compound; space group; case; theory; remark; result
six-coordinated surface site of GaF₃(011̄2); -; ligand transfer F* + SiHCl(CH3)2 → Cl* + SiHF(CH3)2, which hands Cl to a top Ga atom (originally bonded to 6 F), 2.01 nm² cell; r2SCAN+rVV10; "this method missed its lab check on barriers; a lower path may exist"; "intrinsic activation energy (relative to the adsorbed reactant) 0.96 eV; energy of the TS referenced to the separated reactants -0.26 eV; reverse reaction barrier with the products still adsorbed 1.69 eV"
gaseous Cp; -; name: cyclopentadienyl radical; binary-encounter-Bethe (BEB) theory on Hartree-Fock orbitals with an ωB97M-V threshold; not checked against measurements; k_ion (Maxwellian electrons, kBT = 2 eV) 4.6e-16 m³/s
a single Zn adatom at a B step (with a triangular microfacet) of Al(111); -; -; transition-state theory on RPBE with r2SCAN+rVV10's prefactor; "the same calculation in r2SCAN+rVV10 missed its lab check on barriers; only a scale, as the barrier is under 3 kT"; "hop-over (roll-over) step-descent rate per path at 25 °C 3.2e+11 s⁻¹; hop-over (roll-over) step-descent rate per path at 100 °C 4.2e+11 s⁻¹; hop-over (roll-over) step-descent rate per path at 250 °C 5.8e+11 s⁻¹; hop-over (roll-over) step-descent rate per path at 400 °C 6.9e+11 s⁻¹"
cubic ScN; Fm3̄m, #225; in tension along [111], other stresses relaxed; r²SCAN; -; "transverse strain along [11̄0] at 1% tensile strain -0.2 %; transverse strain along [11̄0] at 2.5% tensile strain -0.4 %; transverse strain along [11̄0] at 5% tensile strain -0.7 %; transverse strain along [11̄0] at 7.5% tensile strain -0.9 %"
gaseous aniline; -; -; binary-encounter-Bethe (BEB) theory on G0W0 levels//ωB97X-D3(BJ); not checked against measurements; "k_ion (Maxwellian electrons, kBT = 2 eV) 7.6e-16 m³/s; k_ion (Maxwellian electrons, kBT = 3 eV) 4.8e-15 m³/s; k_ion (Maxwellian electrons, kBT = 5 eV) 2.6e-14 m³/s; k_ion (Maxwellian electrons, kBT = 10 eV) 1.2e-13 m³/s"
cubic BN; -; complex of a B vacancy and an O dopant on a N site, charge -1, spin 1/2, about Cs symmetry, nucleus: N with 4 B at 1.56 to 1.59 Å, 2.44 Å from the atom with the most spin, mean of 2 alike; r2SCAN on HSE06 geometries; -; "¹⁴N nuclear quadrupole coupling constant 0.13 MHz; site spin magnetisation (Voronoi-cell integration) 0.039 electrons"
aqueous conversion of [Pb(C2H7O7P2)(H2O)4]⁺ (distorted pentagonal pyramidal, singlet, ligand bound by 2 phosphoryl O, protonated at alcohol O and phosphoryl O ×3) to [Pb(C2H7O7P2)(H2O)2]⁺ (seesaw, singlet, ligand bound by 2 phosphoryl O, protonated at alcohol O and phosphoryl O ×3); -; "balanced by liquid water; ligand, in any protonation state: 1-hydroxyethane-1,1-diphosphonate"; r2SCAN-D4/SMD//B3LYP-D4 with no outer waters; not checked against measurements; standard Gibbs energy difference (products − reactants) at 25 °C -3.9 kJ mol⁻¹
amorphous In-Ga-Zn oxide (In:Ga:Zn = 1:4:1); -; "O atom (bonded to 2 Ga and 2 Zn; 2.82 Å from the defect) at an O vacancy (charge 0; the missing O was bonded to 2 Ga and 1 Zn; nearest metals Ga at 1.5 Å, Ga at 1.6 Å, Zn at 2.2 Å, Zn at 3.6 Å and Zn at 3.6 Å)"; LAK on r2SCAN geometries; "such values missed their lab check; a learned potential made the glass"; nuclear quadrupole coupling constant C_Q of ¹⁷O 3.10 MHz
N-adatom-decorated InN(0001)-(2×2) covered with H apart from the reacting site; -; reaction SiH3* + H* → SiH4(g) (recombinative desorption) at an adatom and the nearest rest atom (N-SiH3 and In-H), 1.30 nm² cell; rev-vdW-DF2//r2SCAN+rVV10; "not checked against measurements; the reference surface relaxed to a lower form"; ΔEr to the adsorbed product state, prior to desorption 2.52 eV
clean (110)-oriented molybdenum surface; -; one impact of a neutral 25 eV He atom, incident along the normal, aimed at a point 0.1 Å from the highest Mo atom, on a line that passes 0.10 Å from Mo at the top and 1.47 Å from Mo 2.1 Å below the top, slab at 0 K; r2SCAN molecular dynamics; one trajectory, not a mean; "final KE of the retained atoms (t = 100 fs) 1.22 eV; final ΔE_pot (t = 100 fs) 2.35 eV; energy dissipated by the damping representing the surrounding solid by the end of the 100 fs run 0.02 eV"
breaking of the Ge-Si bond in a cluster model of SiGe, GeH(SiH₃)₂-SiH₃, on reaction with NH₂O⁻ in the aqueous phase; -; 3 further explicit waters, etchant at 1 mol/L, direct path with no adduct; PBE0-D3(BJ)/SMD//B3LYP-D4; this method missed its lab check; "Gibbs free energy of association of the separated reactants into the reactant complex at 25 °C 32.7 kJ mol⁻¹; relative Gibbs energy ΔG of the intermediate (bond cleaved, incoming group bound to the central atom, 25 °C, separated reactants as zero) 124.2 kJ mol⁻¹; free energy of the Ge–O bond-forming/H-transfer transition state TS2 at 25 °C relative to the reactants at infinite separation 142.2 kJ mol⁻¹; product-complex free energy at 25 °C, referenced to the free reactants 59.3 kJ mol⁻¹"
Si(001) with an overlayer of Al₂O₃; -; "Si atom (bonded to 1 F at 1.60 Å, 1 O at 1.65 Å and 2 Si at 2.31 to 2.33 Å; bonded to the added F; 0.8 Å into the Si from the interface) at a Si dangling bond (backed by two Si and one O) with added F (charge 0; 0.2 Å into the Si from the interface) in a stack"; r2SCAN ΔSCF on HSE06 geometries; "atoms' shifts narrowly missed their lab check; one small model of the interface; the frozen core made Si's shifts 12% too large in test molecules"; Si 2p core-level shift relative to the same atom in the defect-free structure 0.99 eV
Ge(100)-(2×1), with one SH and one H on each dimer, and every SH on the same side of the row; -; band of the S-H stretch of weakly hydrogen-bonded SH bonded to Ge (2 modes per cell) at the reacting site before the step S-H* + MoO2Cl2 → S-MoO2Cl* + HCl, 1.3 nm² cell; r2SCAN+rVV10; -; "min. harmonic freq. in the band 2595 1/cm; highest harmonic frequency in the band 2620 1/cm"
InGaZnO₄ with an amorphous structure; -; "In atom (with a share of the trapped electrons; neighbours O at 2.17, 2.22 and 2.23 Å; nearest metal Zn at 2.58 Å; 1.42 Å from the defect) at an O vacancy with one H 2.7 Å away (charge -1; as H on metal; the missing O was bonded to 1 In and 3 Zn; the metals nearest to the vacant site are In at 1.4 Å, Zn at 2.2 Å, Zn at 2.4 Å, Zn at 3.0 Å and In at 3.2 Å)"; r²SCAN; "not checked against measurements; a learned potential made the glass; metals trap two of the electrons, and in HSE06 such forms are almost never as stable as charge +1; includes a lasting rearrangement of the glass; without the cell's charged background, about 0.2 eV higher per unit of positive charge; with the core hole its sign may differ"; "In 1s binding energy shift without final-state effects, relative to the In average in the defect-free film 0.19 eV; In 1s binding energy shift in the initial-state approximation, relative to the same atom without the defect 0.20 eV"
RuAl(110)/O-terminated α-quartz SiO₂(0001) coincidence interface with W substituted on Ru sites; -; one solute atom per 1.26 nm², matched at 10:6 surface cells, rotated by 0°, SiO2 strained by 1.1% and -1%; PBEsol; "the same calculation in r2SCAN missed its lab check; an idealized interface, with no sites tried inside the SiO2; the partner has distorted; the interface was relaxed in a higher electronic state; the conductor would break within itself first; the fracture surfaces are metastable; the bare oxygen-rich face may have a lower form"; Rice-Wang change in cleavage work per impurity atom (negative when embrittling), impurity left on the RuAl side of the cleaved interface 0.25 eV
fluorine-terminated m-HfO₂(001) with a bridging F density of 7.6 nm⁻²; -; "surface O atom (bonded to 2 Hf, and to Al of the adsorbate; 0.2 Å below the adsorbate-free surface's top heavy atom) beside intact adsorbed AlCl3, coverage 0.95 per nm²"; r2SCAN+rVV10; "one of several forms of this termination; the surface is metastable, as it has a lower form"; "minimum O–Hf bond length 2.03 angstrom; distance from O to its farthest bonded Hf neighbor 2.06 angstrom; distance from surface O to the bonded Al atom of the adsorbate 1.77 angstrom"
single adsorbed iridium atom on (111)-oriented gold strained 3% in biaxial tension; -; -; transition-state theory on RPBE with r2SCAN+rVV10's prefactor; "not checked against measurements; the adatom is metastable, as it's lower once it enters or rearranges the surface; functionals disagree on its spin; the prefactor is assumed, and may be tenfold off; only a scale, as the barrier is under 3 kT"; "atomic exchange rate per path, adatom with surface atom, at 25 °C 2.9e+12 s⁻¹; atomic exchange rate per path, adatom with surface atom, at 100 °C 2.9e+12 s⁻¹; atomic exchange rate per path, adatom with surface atom, at 250 °C 2.9e+12 s⁻¹; atomic exchange rate per path, adatom with surface atom, at 400 °C 2.9e+12 s⁻¹"
diamond(100)-(2×1), with one F on each dimer atom; -; etch step F(g) → F (on the site's own C), with the surface's C-C parted (the first reaction of F• near the C-C back bond of (*C)2(*CF)CF), 1.01 nm² cell; transition-state theory on HSE06-D3(BJ)//r2SCAN+rVV10 with a ωB97M-V cluster correction; "r2SCAN+rVV10 missed its lab check on barriers; another bond may react more easily; semilocal DFT tends to lower or remove radicals' barriers"; "base-10 logarithm of the forward rate per unoccupied site in s⁻¹, from the gas at 1 Torr, 25 °C -44.8; base-10 logarithm of the forward rate per unoccupied site in s⁻¹, from the gas at 1 Torr, 250 °C -24.0; base-10 logarithm of the forward rate per unoccupied site in s⁻¹, from the gas at 1 Torr, 600 °C -12.9"
a-In-Zn-O (cation ratio In:Zn = 2:1); -; O atom (bonded to 4 In at 2.09 to 2.28 Å), defect-free, quenched sample 6; HSE06 on r2SCAN geometries; "such values missed their lab check; a learned potential made the glass"; nuclear quadrupole coupling constant C_Q of ¹⁷O -2.46 MHz
wurtzite GaN; P6₃mc, #186; interstitial W, charge +2, spin 1, about Cs symmetry, nucleus: Ga with 4 N at 1.91 to 2.00 Å, 2.86 Å from the atom with the most spin; DD-PBE0 on HSE06 geometries; -; site spin magnetisation (Voronoi-cell integration) 0.017 electrons
α-Al₂O₃; -; complex of a Si dopant on an Al site and a La dopant on an Al site, charge -1, C1 symmetry, atom: the defect's Si, with 3 O as neighbours; RPBE at r2SCAN's lattice; -; Einstein wavenumber ν̃_E in the stiffest direction with the remaining atoms held fixed 579 1/cm
monolayer of NbOI₂-structured TaOClI with its Cl above and its I below; -; relaxed from a polar start; HSE06 on r2SCAN+rVV10 geometries; "not checked against measurements; it has no polar well"; "valence band maximum relative to the vacuum above (at X) -6.489 eV; Y-valley conduction band edge Ec relative to the vacuum level on the upper side -4.700 eV"
Ag at the Σ5 (001) twist grain boundary in fcc Ir; -; substituting for Ir, 2.71 solute atoms per nm²; r2SCAN + Landauer transport; "this method missed its lab check on pure metals' clean boundaries; may not be converged"; "ΔγGB (specific resistance change from the clean GB) 0.162 fΩ m²; Sharvin-corrected specific resistance 0.766 fΩ m²; 1 − T̄ (T̄ = mean electron transmission probability) 60.8 %; Landauer conductance per unit area 0.7940 ×10¹⁵ S/m²"
tetragonal Ta₄N₅; I4/m, #87; Zr dopant on a Ta site; RPBE on r2SCAN geometries; not checked against measurements; Zr impurity formation energy, referenced to bulk Zr and bulk Ta -1.20 eV